{"formula": "orthorhombic Cl2CsK", "sg": "Cmcm, No. 63", "xc": "revPBE+D3(BJ)", "electron band mass [m0]": 0.45}
{"formula": "rhombohedral Hf2O10Zr3", "sg": "R-3m, No. 166", "xc": "GGA-PBEsol", "electron band mass [m0]": 0.85}
{"formula": "tetragonal Ba2O6SnTi", "sg": "P4/mmm, No. 123", "case": "-3% (110) biaxial strain", "xc": "GGA-PBE", "remark": "doubtful", "electron band mass [m0]": 0.69}
{"formula": "monoclinic Ag2BrI", "sg": "C2/m, No. 12", "case": "shear strain of +2.4% between the [010] and [100] directions", "xc": "GGA-PBE", "electron band mass [m0]": 0.18}
{"formula": "orthorhombic CrO6RbV", "sg": "Imma, No. 74", "case": "under 2 GPa", "xc": "r2SCAN+rVV10", "electron band mass [m0]": 0.49}
{"formula": "HfSiC2", "sg": "P3m1", "xc": "GGA-PBEsol", "electron band mass [m0]": 0.81}
{"formula": "HfSi2O6", "sg": "C222", "xc": "GLLB-SC", "electron band mass [m0]": 0.61}
{"formula": "cubic sodium oxide", "sg": "Fm-3m, No. 225", "case": "shear strain of +1.5% between the [001] and [110] directions", "xc": "optB88-vdW", "electron band mass [m0]": 0.33}
{"formula": "ScGa3N4", "sg": "Pm", "xc": "GGA-PBEsol", "electron band mass [m0]": 0.22}
{"formula": "w-aluminum nitride", "case": "shear strain of +1.2% between the [0001] and [11-20] directions", "xc": "r²SCAN", "electron band mass [m0]": 0.31}
{"formula": "Cu2InGaO4", "sg": "P2/m", "case": "-3% uniaxial strain along [100]", "xc": "LDA", "electron band mass [m0]": 0.48}
{"formula": "ZnCd3S4", "sg": "P-43m", "xc": "PBE+D3", "electron band mass [m0]": 0.14}